r²SCAN predicts that monoclinic Cu2SiS3 in Cc has an elastic stiffness constant C11 of 152 GPa, an elastic stiffness constant C12 of 60.6 GPa, an elastic stiffness constant C13 of 52.2 GPa, an elastic stiffness constant C22 of 157 GPa, an elastic stiffness constant C23 of 54.0 GPa and an elastic stiffness constant C33 of 157 GPa.
r2SCAN + SOC gives n-type carriers in Ba4RhSbO8 in Cmmm (remark: The undoped crystal's own electrons and holes change the coefficient by 10 μV/K or more up to 10¹⁹ per cm³ at 600 K and up to 10¹⁹ at 900 K, and the second set's often at heavier doping and lower temperature too. Those values hang on the gap, and on giving electrons and holes the same relaxation time. r2SCAN usually makes a gap too narrow. HSE06 gives these bands a gap of 1.84 eV) a Seebeck coefficient at 600 K and a carrier concentration of 1e+18 cm⁻³ of -401 μV/K, a Seebeck coefficient at 600 K and a carrier concentration of 1e+19 cm⁻³ of -409 μV/K, a Seebeck coefficient at 600 K and a carrier concentration of 1e+20 cm⁻³ of -230 μV/K and a Seebeck coefficient at 600 K and a carrier concentration of 1e+21 cm⁻³ of -53 μV/K.
PBEsol + SOC gives A15 W an electrical resistivity at 300 K of 28 uOhm cm. Measurements on W (Pm-3n) find a resistivity of 200 μΩ cm (β-W (A15), metastable phase stabilised by small amounts of oxygen).
PBEsol+U gives orthorhombic CuGeO3 a static εr of 8.